According to PET-MAD-S 1.6+D3(BJ) (machine-learned potential), RbBe2F5 in C2 has a formation energy from the elements of -3.46 eV atom⁻¹.

According to DFT-PBEsol, Hf4CuGeC2 in P-6m2 has a formation energy from the elements of -0.68 eV atom⁻¹.

According to DFT-r2SCAN, SrCaSn2TeS3 in Pm has a formation energy from the elements of -1.29 eV atom⁻¹.

According to DFT-HSE06, Pd3InCu2 in P-3m1 has a formation energy from the elements of -0.20 eV atom⁻¹.